Computed values

A vanadium interstitial in diamond cubic Si (space group Fd-3m, #227) (lowest formation energy configuration for each q) was studied in DFT-HSE06 (remark: the spin is unsure), where its isotropic principal value of the elastic dipole (positive if it expands the crystal) (charge 0) equals 2.7 eV.

Within DFT-PBEsol, a helium interstitial (He_i) in rock-salt ZrN (ground-state configuration along the migration path) (remark: not checked against measurements) is found to have an isotropic principal value of the elastic dipole (positive if it expands the crystal) of 8.1 eV.

Within DFT-r2SCAN, a tungsten-on-titanium substitution (W_Ti) in rock-salt TiN (space group Fm-3m, #225) (remark: not checked against measurements) is found to have an isotropic principal value of the elastic dipole (positive if it expands the crystal) of 2.0 eV.

Aluminum on a lattice site (Al_Ir) in fcc Ir (space group Fm-3m, #225) was studied in RPBE (remark: the same calculation in PBEsol missed its lab check), where its isotropic principal value of the elastic dipole (positive if it expands the crystal) equals -1.2 eV.

Within DFT-r2SCAN, iridium on a lattice site (Ir_C) in cubic C (space group Fd-3m, #227) (lowest formation energy configuration for each q) is found to have an isotropic principal value of the elastic dipole (positive if it expands the crystal) (charge +1, Fermi level at the valence band top) of 38.3 eV.

Within RPBE, Cu on Ti's site in rock-salt TiC (space group Fm-3m) (remark: not checked against measurements) is found to have an isotropic principal value of the elastic dipole (positive if it expands the crystal) of -0.6 eV.

Within RPBE, vanadium on a lattice site in fcc Ag (remark: the same calculation in PBEsol missed its lab check) is found to have an isotropic principal value of the elastic dipole (positive if it expands the crystal) of -0.8 eV.

Ta on Cu's site in Cu (space group Fm-3m) was studied in DFT-r2SCAN (remark: the same calculation in PBEsol missed its lab check), where its isotropic principal value of the elastic dipole (positive if it expands the crystal) equals 8.0 eV.

Within DFT-PBEsol, Co on Al's site in Al (space group Fm-3m) (remark: this method missed its lab check) is found to have an isotropic principal value of the elastic dipole (positive if it expands the crystal) of -6.7 eV.

Within DFT-r2SCAN, a lithium-on-gallium substitution (Li_Ga) in cubic GaAs (lowest formation energy configuration for each q) is found to have an isotropic principal value of the elastic dipole (positive if it expands the crystal) (charge -2, Fermi level at the valence band top) of -0.1 eV.

A silicon-on-boron substitution (Si_B) in c-BAs (lowest formation energy configuration for each q) was studied in DFT-r2SCAN (remark: not checked against measurements), where its isotropic principal value of the elastic dipole (positive if it expands the crystal) (charge +1, Fermi level at the valence band top) equals 12.5 eV.

Within RPBE, hafnium on a lattice site (Hf_Mo) in bcc Mo (remark: the same calculation in PBEsol missed its lab check) is found to have an isotropic principal value of the elastic dipole (positive if it expands the crystal) of 7.1 eV.

Within DD-r2SCAN, chromium on a lattice site (Cr_Ge) in diamond-cubic Ge (lowest formation energy configuration for each q) is found to have an isotropic principal value of the elastic dipole (positive if it expands the crystal) (charge 0) of 1.3 eV.

Iridium on a lattice site (Ir_Rh) in cubic Rh (space group Fm-3m, #225) was studied in DFT-PBEsol (remark: this method missed its lab check), where its isotropic principal value of the elastic dipole (positive if it expands the crystal) equals 0.9 eV.

Within DFT-r2SCAN, a ruthenium interstitial (Ru_i) in 3C-SiC (space group F-43m, #216) (ground-state configuration along the migration path) (remark: a rival form or path lies close; not checked against measurements) is found to have an isotropic principal value of the elastic dipole (positive if it expands the crystal) (charge +2, Fermi level at the valence band top) of 18.9 eV.

Within DFT-r2SCAN, Sb on W's site in W (space group Im-3m) (remark: the same calculation in PBEsol missed its lab check) is found to have an isotropic principal value of the elastic dipole (positive if it expands the crystal) of 6.9 eV.

Within DD-r2SCAN, a molybdenum interstitial (Mo_i) in α-Al2O3 (space group R-3c, #167) (lowest formation energy configuration for each q) (remark: not checked against measurements) is found to have an isotropic principal value of the elastic dipole (positive if it expands the crystal) (charge 0) of 30.1 eV.

A monovacancy (V_Ta) in cubic Ta (space group Im-3m, #229) was studied in DFT-r2SCAN (remark: the same calculation in PBEsol missed its lab check), where its isotropic principal value of the elastic dipole (positive if it expands the crystal) equals -10.2 eV.

Within DD-r2SCAN, a titanium-on-gallium substitution (Ti_Ga) in zinc-blende GaP (space group F-43m, #216) (lowest formation energy configuration for each q) (remark: not checked against measurements) is found to have an isotropic principal value of the elastic dipole (positive if it expands the crystal) (charge -1, Fermi level at the valence band top) of 4.0 eV.

S on Si's site in zinc-blende SiGe (space group F-43m) (an ordered alloy, in its lowest form at each charge) was studied in DD-r2SCAN (remark: not checked against measurements), where its isotropic principal value of the elastic dipole (positive if it expands the crystal) (charge +1, Fermi level at the valence band top) equals 2.4 eV.

Within DFT-PBEsol, palladium on a lattice site (Pd_Au) in cubic Au (space group Fm-3m, #225) (remark: this method missed its lab check) is found to have an isotropic principal value of the elastic dipole (positive if it expands the crystal) of -3.0 eV.

Mn on Ta's site in rock-salt TaC (space group Fm-3m) was studied in DFT-PBEsol (remark: not checked against measurements), where its isotropic principal value of the elastic dipole (positive if it expands the crystal) equals -7.3 eV.

A sulfur-on-nickel substitution (S_Ni) in fluorite-type NiSi2 was studied in RPBE (remark: not checked against measurements), where its isotropic principal value of the elastic dipole (positive if it expands the crystal) equals 11.1 eV.

Within DFT-HSE06, a sodium interstitial (Na_i) in cubic BN (space group F-43m, #216) (ground-state configuration along the migration path) (remark: not checked against measurements) is found to have an isotropic principal value of the elastic dipole (positive if it expands the crystal) (charge +1, Fermi level at the valence band top) of 32.8 eV.

Within DFT-r2SCAN, a hafnium-on-scandium substitution (Hf_Sc) in L12 Al3Sc (space group Pm-3m, #221) (remark: not checked against measurements) is found to have an isotropic principal value of the elastic dipole (positive if it expands the crystal) of -1.1 eV.

Within DFT-r2SCAN, a titanium-on-magnesium substitution (Ti_Mg) in periclase (MgO) (lowest formation energy configuration for each q) (remark: the supercell may bias an open shell's anisotropy; not checked against measurements) is found to have an isotropic principal value of the elastic dipole (positive if it expands the crystal) (charge 0) of 3.9 eV.

A manganese-on-aluminum substitution (Mn_Al) in B2 RuAl (space group Pm-3m, #221) was studied in DFT-PBEsol (remark: not checked against measurements), where its isotropic principal value of the elastic dipole (positive if it expands the crystal) equals -1.7 eV.

Palladium on a lattice site (Pd_Co) in fcc Co was studied in RPBE (remark: this method missed its lab check), where its isotropic principal value of the elastic dipole (positive if it expands the crystal) equals 6.1 eV.

Cu on Ni's site in Ni (space group Fm-3m) was studied in RPBE (remark: this method missed its lab check), where its isotropic principal value of the elastic dipole (positive if it expands the crystal) equals 1.1 eV.

Within DFT-PBEsol, a gold interstitial (Au_i) in beta-Si3N4 (space group P6_3/m, #176) (ground-state configuration along the migration path) (remark: not checked against measurements) is found to have an isotropic principal value of the elastic dipole (positive if it expands the crystal) (charge -1, Fermi level at the valence band top) of 6.9 eV.

An yttrium-on-calcium substitution (Y_Ca) in cubic CaF2 (lowest formation energy configuration for each q) was studied in DD-r2SCAN (remark: not checked against measurements), where its isotropic principal value of the elastic dipole (positive if it expands the crystal) (charge +1, Fermi level at the valence band top) equals 0.0 eV.

A zirconium-on-nickel substitution (Zr_Ni) in B2 NiAl was studied in RPBE (remark: not checked against measurements), where its isotropic principal value of the elastic dipole (positive if it expands the crystal) equals 16.3 eV.